gaseous Al(CH3CH(CH2)CH3)2(EtCp), 10 Pa partial pressure, N2 buffer gas at 100 Pa by unimolecular rate theory on r²SCAN-D4//PBE0-D3(BJ) (remark: the same calculation in ωB97M-V missed its lab check on main-group rates) => common logarithm of the total one-step unimolecular decomposition rate constant, in s⁻¹, at 100 °C -3.9, common logarithm of the total one-step unimolecular decomposition rate constant, in s⁻¹, at 200 °C -0.3, common logarithm of the total one-step unimolecular decomposition rate constant, in s⁻¹, at 300 °C 2.1, common logarithm of the total one-step unimolecular decomposition rate constant, in s⁻¹, at 400 °C 3.8, temperature needed for one-step unimolecular decomposition at a total rate of 0.01 s⁻¹ 145 °C
SiH-NH + HF2⁻ reaction (aq, Si–N cleavage, corner site of the Si4(NH)6 cage model of silicon nitride, other corners bearing H), extra explicit waters: 3, etchant: 1 M, mechanism: associative by ωB97M-V/SMD//B3LYP-D4 (remark: this method missed its lab check; ωB97M-V's Si-N barriers are far below those from measured etch rates) => activation free energy at 25 °C (largest rise from the reactants or any earlier minimum) 33.5 kJ mol⁻¹, log10 of the pseudo-first-order Eyring rate constant per bond in s⁻¹ at 25 °C and 1 mol/L etchant 6.9, per-bond log_10(k_TST/L mol⁻¹ s⁻¹) at 25 °C in the dilute limit 6.9
a-Si3N4 with 4.3 NH2/nm² and 4.3 NH/nm², reaction [C2H3O2]* + Hf(OtBu)4 → OtBu* + [C2H3O2]Hf(OtBu)3 (Hf(OtBu)4 = tetrakis(tert-butoxo)hafnium) at a full inhibitor layer of acetic acid (bound by AcOH + NH2* → C2H3O2* + NH3; 4.3 per nm²), 1.16 nm² supercell by r²SCAN+rVV10 (remark: not checked against measurements; a higher saddle may lie on the way; from a constrained structure, not a true saddle; its edge-sharing tetrahedra may be unusually reactive; one patch of a glass that a learned potential made; the slab has a lower form) => E_TS relative to the separated reactants 1.75 eV
germanium diffusion along the Σ5 (210)[001] symmetric tilt grain boundary in fcc copper by PBEsol (remark: the same calculation in r2SCAN missed its lab check) => substitutional germanium energy relative to the most stable germanium state there 0.00 eV, relative energy of the substitutional Ge–vacancy pair on Cu sites, referenced to the most stable Ge state there 0.42 eV, excess energy of interstitial or interstitialcy Ge over the most favorable Ge state there 0.29 eV
monoclinic GaAl7N8 [Cm, No. 8], La_Ga, ordered alloy by r²SCAN => La–N nearest-neighbour bond length for charge +1 2.25 Å, displacement of La from the lattice site in charge state +1 0.18 Å, La–N nearest-neighbour bond length for charge 0 2.26 Å, displacement of La from the lattice site in charge state 0 0.02 Å
vacant N site close to the coherent, pseudomorphic Al0.25Ga0.75N/GaN(0001) interface, GaN side of interface 1, the Ga-face (0001) of GaN facing Al0.25Ga0.75N, 1.6 Å in, 4 Ga neighbours by HSE06 (remark: one site in one model; a metastable level; this method missed its lab check) => E(+3/+2) − E_V, with E_V of GaN 0.50 eV, trap level (+3/+2) below E_C of GaN 2.71 eV, E(+3/+2) − E_V, with E_V of Al0.25Ga0.75N 0.73 eV, trap level (+3/+2) below E_C of Al0.25Ga0.75N 2.99 eV, E(+2/+1) − E_V, with E_V of GaN 0.41 eV, trap level (+2/+1) below E_C of GaN 2.80 eV
first intermediate in the aqueous cleavage of the Si-O bond of Si(OSiH3)2F-OSiH3 (a cluster model of SiO2) by H2O2 (keeping its O-O bond), 3 further explicit waters, etchant at 1 mol/L, associative path; at this point: adduct by ωB97M-V/SMD//B3LYP-D4 => Si-O WBO (bond to leaving group) 0.69, IAO charge on the central Si atom 1.89 e, IAO partial charge of the leaving oxygen atom -1.01 e
gas-phase reaction BCl2(OEt) → BHCl2 + MeCHO by transition-state theory on ωB97M-V//PBE0-D3(BJ) (remark: not checked against measurements) => lg(k∞/s⁻¹) at T = 200 °C -13.1, lg(k∞/s⁻¹) at T = 300 °C -8.4, lg(k∞/s⁻¹) at T = 400 °C -5.2
Ir(111)-(2×2) with 0.25 ML of O in fcc sites, Si atom (in Cl2Si; bonded to 2 Cl, and to O and Ir of the surface) of reacted SiHCl3 (split into Cl2Si (on Ir and O), H (on O) and Cl (on Ir)), adsorption density 0.98 nm⁻² by r²SCAN on r²SCAN+rVV10 geometries (remark: other products may be lower) => atoms-in-molecules (AIM) charge on Si in the ground state 2.54 e, Bader charge of Si with the core hole (hole charge included) 1.76 e, core-hole-induced increase in the adsorbate's Bader electron count (overestimates CT) 1.34
tetragonal CsRh2As2 [I4/mmm, No. 139], structure optimized with r2SCAN by PBEsol + Boltzmann transport with a constant mean free path (remark: not checked against measurements) => transverse ordinary magnetoresistance Δρ/ρ_0 (three-axis mean, B × mean free path = 100 T·nm) 1.2 %, transverse ordinary magnetoresistance Δρ/ρ_0 (three-axis mean, B × mean free path = 1000 T·nm) 37 %, orbital magnetoresistance with field parallel to current (average of three axes, B times mean free path = 100 T nm) 0.20 %, orbital magnetoresistance with field parallel to current (average of three axes, B times mean free path = 1000 T nm) 8.6 %
zincblende indium(III) phosphide [F-43m, No. 216], Pd_In by DD-RSH-CAM => Pd–P nearest-neighbour bond length for charge +1 2.33 Å, displacement of Pd from the lattice site in charge state +1 0.18 Å, Pd–P nearest-neighbour bond length for charge 0 2.36 Å, displacement of Pd from the lattice site in charge state 0 0.08 Å, Pd–P nearest-neighbour bond length for charge -1 2.37 Å, displacement of Pd from the lattice site in charge state -1 0.10 Å
polar tetragonal (P4mm) BaTiO3(001) slab between the (001) faces of two short-circuited platinum electrodes, 9 cation planes thick, ending in BaO, fcc Pt strained to fit the film, abrupt single-domain model by PBEsol on r²SCAN+rVV10 geometries (remark: the same calculation in r2SCAN+rVV10 missed its lab check; the film is so thin that its interfaces distort its middle; includes any change in the interface's bonding) => n-type SBH difference between polarization states (away from minus toward the electrode) -0.23 eV
CaBe2Ge2-type LaPt2Ge2, structure optimized with r2SCAN by LAK + Boltzmann transport with a constant mean free path (remark: the same calculation in r2SCAN missed its lab check; so anisotropic that a polycrystal's value can lie far from the mean) => ordinary low-field Hall coefficient R_H for B ∥ a at 295 K (negative for electrons) 1.30 ×10⁻¹⁰ m³/C, ordinary weak-field Hall coefficient at 295 K with the field along the c axis (negative for electron-like carriers) -0.482 ×10⁻¹⁰ m³/C, low-field ordinary Hall constant at 295 K, averaged over field directions (positive if hole-like) 0.707 ×10⁻¹⁰ m³/C
amorphous InGaZnO_x (In/Ga/Zn molar ratio 1/1/2), O atom (bonded to 1 In and 3 Zn; 3.87 Å from the defect) at interstitial H (charge -1; as a hydroxyl; nearest metals Zn at 2.6 Å, Zn at 2.6 Å, Ga at 2.6 Å, Ga at 2.6 Å and In at 2.9 Å) by HSE06 on r²SCAN geometries (remark: such values missed their lab check; a learned potential made the glass; metals trap two of the electrons, and in HSE06 such forms are almost never as stable as charge +1; includes a lasting rearrangement of the glass) => ¹⁷O C_Q -3.69 MHz
ZnF2(ads) on W(110) by rev-vdW-DF2 (remark: this method missed its lab check on binding energies; an adsorbate has partly split; some starts fell apart, so it may be short-lived) => adsorption free energy in the harmonic approximation at 200 °C and 10 Pa -1.58 eV, adsorption free energy in the harmonic approximation at 300 °C and 10 Pa -1.36 eV, adsorption free energy in the harmonic approximation at 400 °C and 10 Pa -1.15 eV
reaction Ru(cyclo[C(CH(CH3)2)CHCHC(CH2)CHCH])(tmm)* → Ru(tmm)* + cyclo[C(CH(CH3)2)CHCHC(CH2)CHCH]* on Ru(0001), tmm: trimethylenemethane by harmonic transition-state theory on optB88-vdW//rev-vdW-DF2 (remark: the same calculation in rev-vdW-DF2 missed its lab check on barriers; close to its periodic image, so may depend on the cell's size; the barrier may be too low, as DFT didn't follow the whole path) => lg(k_fwd/s⁻¹) at 200 °C 6.6, lg(k_fwd/s⁻¹) at 300 °C 7.5, lg(k_fwd/s⁻¹) at 400 °C 8.2, log10 of the site-normalized backward rate constant in s⁻¹ at unit coverages, 300 °C 5.5
vapor-phase ZrCl3(NCO) splitting into neutral ZrCl3 and NCO fragments by PBE0-D3(BJ)//ωB97X-D3(BJ) (remark: not checked against measurements) => BDE at 0 K 4.99 eV
monoclinic HfO2 [P21/c], Mg on Hf's site, charge -2, no free-carrier scattering, 1e20 defects/cm³ by HSE06 (partly with r²SCAN force constants) + T-matrix and Boltzmann transport (remark: the same calculation in r2SCAN missed its lab check on dopants that give free carriers; the defect's scattering is probably a little low; the host's anharmonic force constants fit less well than usual) => mean inverse phonon lifetime at 1.5 THz from defect-induced force-constant changes alone 7.9 ns⁻¹, mean inverse phonon lifetime at 2 THz from defect-induced force-constant changes alone 79 ns⁻¹, mean inverse phonon lifetime at 3 THz from defect-induced force-constant changes alone 84 ns⁻¹, mean inverse phonon lifetime at 4 THz from defect-induced force-constant changes alone 62 ns⁻¹, mean inverse phonon lifetime at 6 THz from defect-induced force-constant changes alone 80 ns⁻¹, mean inverse phonon lifetime at 8 THz from defect-induced force-constant changes alone 74 ns⁻¹
isolated neutral Sn–Hg atom pair, μ < 0 if Hg is δ−, lowest-energy electronic solution found by scalar-relativistic r²SCAN => permanent dipole moment (PDM) at R = 1.5 Å 0.21 D, permanent dipole moment (PDM) at R = 1.6 Å 0.45 D, permanent dipole moment (PDM) at R = 1.8 Å 0.79 D, permanent dipole moment (PDM) at R = 2 Å 1.03 D, permanent dipole moment (PDM) at R = 2.2 Å 1.20 D, permanent dipole moment (PDM) at R = 2.4 Å 1.34 D
SiCl3N(CH3)2* dissociation to N(CH3)2* and SiCl3* on the silicon-terminated hexagonal MoSi2(10-11) surface by RPBE//rev-vdW-DF2 (remark: the reactant is unbound in this method, so this means little) => E_TS − E_IS, with the adsorbed reactant as initial state 1.60 eV
Ni(CH3CH(CH2)NC(CH3)NCH(CH3)CH3) adsorbed on Al/Ni-terminated NiAl(110) by RPBE//rev-vdW-DF2 (remark: the same calculation in rev-vdW-DF2 missed its lab check) => formation energy (reference phases: Ni(s), CH4(g), NH3(g), H2(g)) 10.02 eV
the aqueous conversion of [Zn(C2H7NO)(OH)(H2O)]⁺ (tetrahedral, singlet, ligand bound by 1 alcohol OH and 1 amine N, protonated at coordinated alcohol O) to [Zn(C2H7NO)(OH)(H2O)3]⁺ (square pyramidal, singlet, ligand bound by 1 amine N, protonated at alcohol O), balanced by liquid water; ligand, in any protonation state: ethanolamine by ωB97M-V/SMD//B3LYP-D4 with 12 explicit outer waters and a learned potential's vibrations (remark: not checked against measurements; unsure by about 10 kJ/mol) => standard Gibbs energy change at 25 °C 3.0 kJ mol⁻¹
Mo/Si-terminated A15 Mo3Si(100) under a thin melt-quenched TiN layer, layer of 44 atoms per nm², mean of 2 samples, 95 Å² surface cell by r²SCAN (remark: a learned potential made the layer) => average interfacial Mo-N bond length (added atoms to substrate) 2.19 Å, average interfacial Mo-Ti bond length (added atoms to substrate) 3.06 Å, average interfacial Si-N bond length (added atoms to substrate) 1.85 Å, average interfacial Si-Ti bond length (added atoms to substrate) 2.69 Å
GaN(0001) with H2O on one quarter of the topmost Ga atoms and OH on all the others, band of the O-H stretch of hydrogen-bonded OH2 bonded to Ga (the 5th highest in wavenumber of 5 such; one mode per cell), cell area 1.0 nm² by rev-vdW-DF2 (remark: the slab has an unscreened polarization field) => harmonic vibrational frequency 2560 cm^-1